[r2SCAN+rVV10] wurtzite AlN(0001) capacitor with short-circuited Cr(001) electrodes, single-domain film of 8 cation layers, sharp interfaces, bcc Cr electrodes strained to the film lattice (remark: not checked against measurements): min. principal electrode strain for lattice matching to the film (tensile > 0) = -4.8 %, algebraically larger principal strain of the electrode made commensurate with the film (compression negative) = -3.8 %
[r2SCAN+rVV10] tetragonal P4mm PbTiO3(001) ferroelectric capacitor with Cu(001) electrodes under short-circuit boundary conditions, 16-cation-plane film, TiO2-terminated at the bottom and PbO-terminated at the top, Cu (fcc) strained to the film in-plane lattice, sharp interfaces, single domain (remark: not checked against measurements): min. principal electrode strain for lattice matching to the film (tensile > 0) = 8.7 %, algebraically larger principal strain of the electrode made commensurate with the film (compression negative) = 8.7 %